Calculated properties

## wurtzite aluminum phosphide (11-20), 15.5 Å film
PET-OMAD-S+D3(BJ) (machine-learned potential) results
surface energy γ: 1.22 J m⁻²

## LaRhO3 in Pnma, (001) surface, 8.1 Å film
PET-MAD-S 1.6 (machine-learned potential) results
surface energy γ: 1.52 J m⁻²

## PdPtSi2 in P2_1/m, Ag incorporated on the Pt sublattice, 25% Ag
PBEsol results
mean density of states in a window of roughly ±0.4 eV centred on EF: 0.290 states/eV per atom

## rutile magnesium fluoride (001) in P4_2/mnm, 13.7 Å film
rVV10 results
CBM depth below vacuum: 2.10 eV

## rhombohedral Al4C3 in R-3m, (11-20) surface, 8.3 Å film
LDA results
CBM depth below vacuum: 3.93 eV

## TiSi (titanium monosilicide) in Cmmm, (010)-oriented surface, 4.1 Å film
LDA results
mean density of states in a window of roughly ±0.2 eV centred on EF: 0.540 states/eV per atom

## 2H-SiGe (11-20), 7.8 Å film, hydrogen-capped
PBEsol results
theoretical smallest valence-to-conduction band gap at the same k-point: 2.065 eV

## Ga3SbAs2 in P3m1, (11-20) surface, 4.2 Å film
PBE results
mean NN distance: 2.471 Å
separation of the film's two opposite outermost atomic planes: 2.983 Å
minimum distance between any two atoms: 2.431 Å

## Si3GeSn2 in P3m1
r²SCAN results
a-axis length: 4.087 Å
lattice parameter c: 10.31 Å

## Rb2MnF4 (rubidium tetrafluoromanganate(II)) in Fmmm, Au incorporated on the Mn sublattice, 1 in 4
PBEsol results
net spin magnetisation per cell: 3.999 μ_B
largest on-site spin moment: 4.483 μ_B

## ThCr2Si2-type BaPd2As2 (100), 6.7 Å film
PBE results
mean density of states in a window of roughly ±0.2 eV centred on EF: 0.530 states/eV per atom

## Ti2CoCuSb2 in R3m
MACE-MPA-0 (machine-learned potential) results
elastic stiffness coefficient c44: 54.59 GPa

## Sr2PdO3 (001) in Immm, 6.4 Å film
rev-vdW-DF2 results
CBM depth below vacuum: 2.89 eV

## PbCaTiRuO6 in I-4
MACE-MPA-0 (machine-learned potential) results
volume: 12.2 A^3/atom

## Sn4Ge3 (001) in C2/m, 18.5 Å film
r²SCAN results
remark: doubtful: it includes the strain energy of another functional's geometry
surface energy γ: 0.25 J m⁻²

## HfSn3S5Se2Te in P1
PET-MAD-S 1.6 (machine-learned potential) results
formation energy per atom: -0.71 eV atom⁻¹